Computed values

Formula  Space group  System  Theory  Remark  Result
orthorhombic TiWAl₄  Amm2, no. 38  -  PBEsol  -  maximum distance from Ti to its first-shell neighbors 2.895 angstrom
orthorhombic LiPdSi₂  Cmcm, no. 63  -  MACE-MPA-0 (machine-learned potential)  doubtful: it relaxed to a cell whose proportions differ from the given one's by over 8%; without LO-TO splitting  highest Γ-point phonon frequency 430 cm⁻¹
tetragonal magnesium hafnate (MgHfO₃)  P4mm, no. 99  -  r2SCAN  -  electron effective mass m* 0.43 m₀
rhombohedral BaHfSe₂  R3m, no. 160  -  PBEsol  -  volume 33.8 Å³/atom
MoBiF  P-6m2  on the lattice of MoSbF  r2SCAN  -  computed electronic band gap 0.00 eV
WO  Pm-3m  -  MACE-MPA-0 (machine-learned potential)  -  bulk elastic modulus 136 GPa
rhombohedral Hf₂W₂C₃  R3̄m, no. 166  -  PET-OMat-S (machine-learned potential)  without LO-TO splitting  highest Γ-point phonon frequency 659 cm⁻¹
WMoS3Se  P3m1  +1.6% biaxial strain in the (0001) plane  PBE+D3(BJ)  -  volume 18.4 Å³/atom
Al3NPAs  P3m1  -  LDA  -  E_f -0.61 eV atom⁻¹
HfGe2SiO8  P3  -  SevenNet-l3i5 (machine-learned potential)  without LO-TO splitting  highest Γ-point phonon frequency 1093 cm⁻¹
ZrGeSi2O8  C2  -  HSE06@PBE  -  computed electronic band gap 6.29 eV
trigonal K₃ClBr₂  P3m1, no. 156  P3m1 chemical order, 12% hetero-pairs  PBEsol+D3  doubtful: it includes the strain energy of another functional's geometry  energy measured from that of the P6̄m2 ordering with an unlike-pair fraction of 38% 0.894 meV per atom
hexagonal close-packed ruthenium  -  +3.38% shear deformation between [0001] and [11̄00]  GFN1-xTB (tight binding)  -  lowest zone-centre optic mode frequency (negative when imaginary) 150.5 cm⁻¹
tetragonal SnSiGe₂  P4̄m2, no. 115  -2% uniaxial strain parallel to [100]  LDA  -  strain energy 3.550 meV per atom; uniaxial stress (tension positive) -2.260 GPa
trigonal Co₂CuIn  P3m1, no. 156  -  PET-OMat-S (machine-learned potential)  without LO-TO splitting  highest Γ-point phonon frequency 257 cm⁻¹
BiIn3Se2Te4  -  sheet  PBE  without LO-TO splitting  highest Γ-point phonon frequency 190 cm⁻¹